First-principles data

## intermediate in the aqueous cleavage of the Si-Cl bond of Si(SiH3)3-Cl (a cluster model of silicon after a halogen's etch) by HF2⁻, 2 further explicit waters, etchant at 1 mol/L, associative path; at this point: adduct
B3LYP-D4/C-PCM results
Si-Cl bond distance (bond to the leaving group): 2.716 angstrom
internuclear separation R(Si–F) of the new bond: 1.728 angstrom
angle subtended at the central atom by the added group and the leaving group: 180 °

## activated complex of the bimolecular gas-phase abstraction in which SiCl(CH₃)₃ and SiCl₃ react to form Si(CH₃)₃ and SiCl₄, on the doublet surface
ωB97X-D3(BJ) results
r(Si–Cl) for the bond being broken: 2.62 angstrom
Mayer bond order for the Si-Cl bond being cleaved: 0.37
r(Si–Cl) for the bond being formed: 2.26 angstrom
Mayer bond order of the developing silicon–chlorine bond: 0.78

## transition state for gas-phase ligand exchange between PtCl₂(CO)₂ and SiF₄ to give PtClF(CO)₂ and SiClF₃, singlet pathway
ωB97X-D3(BJ) results
r(Si–Cl) for the bond being formed: 2.17 angstrom
Mayer bond order of the developing silicon–chlorine bond: 0.86

## the reactant complex of the gas-phase ligand exchange ScCp2Cl + SiH3N(CH3)2 → Sc(N(CH3)2)Cp2 + SiH3Cl, singlet
ωB97X-D3(BJ) results
distance between the Si and Cl atoms that become bonded in the reaction: 3.13 angstrom
bond order (Mayer) of the Si–Cl bond formed on going from reactants to products: 0.09

## the transition state of the gas-phase ligand exchange TiHCl3 + SiH4 → TiH2Cl2 + SiH3Cl, singlet path
ωB97X-D3(BJ) results
r(Si–Cl) for the bond being formed: 2.29 angstrom
Mayer bond order of the developing silicon–chlorine bond: 0.69